{"formula": "MnPtNi6", "sg": "No. 225", "case": "ε_biax = -1.2% in the (111) plane", "xc": "SevenNet-0 (machine-learned potential)", "energy relative to the unstrained cell [meV/atom]": 3.393, "mean in-plane stress, positive in tension [GPa]": -3.989}
{"formula": "Sc3Al2N5", "sg": "No. 71", "case": "ε_biax = +1% in the (001) plane", "xc": "PET-OMat-S (machine-learned potential)", "energy relative to the unstrained cell [meV/atom]": 3.101, "mean in-plane stress, positive in tension [GPa]": 4.718}
{"formula": "calcium cyanamide", "sg": "No. 166", "case": "ε_biax = -0.5% in the (0001) plane", "xc": "SevenNet-0 (machine-learned potential)", "energy relative to the unstrained cell [meV/atom]": 0.251, "mean in-plane stress, positive in tension [GPa]": -0.543}
{"formula": "LiScS2", "sg": "No. 166", "case": "ε_biax = -1% in the (0001) plane", "xc": "DFT (PBE)", "energy relative to the unstrained cell [meV/atom]": 1.738, "mean in-plane stress, positive in tension [GPa]": -1.572}
{"formula": "Fe4Pt5Ni7", "sg": "No. 115", "case": "+4.5% [100]/[001] shear strain", "xc": "MACE-MPA-0 (machine-learned potential)", "energy relative to the unstrained cell [meV/atom]": 9.823, "shear stress [GPa]": 5.450}
{"formula": "Ca2ZnN2", "sg": "No. 139", "case": "ε_biax = +2.4% in the (001) plane", "xc": "PET-MAD-S 1.6 (machine-learned potential)", "energy relative to the unstrained cell [meV/atom]": 9.146, "mean in-plane stress, positive in tension [GPa]": 3.614}
{"formula": "SnZnSSe", "case": "2D sheet, uniaxial strain of +2% in the sheet plane, transverse to the shortest primitive vector, no Poisson relaxation", "xc": "PET-MAD-S 1.6 (machine-learned potential)", "remark": "doubtful: it relaxed to a cell whose proportions differ from the given one's by over 8%", "energy relative to the unstrained cell [meV/atom]": 0.406, "uniaxial stress, positive in tension [N/m]": 0.119}
{"formula": "BiSb3Se2Te4", "sg": "No. 8", "case": "ε_biax = +1.6% in the (001) plane", "xc": "MACE-MPA-0 (machine-learned potential)", "energy relative to the unstrained cell [meV/atom]": 1.613, "mean in-plane stress, positive in tension [GPa]": 0.463}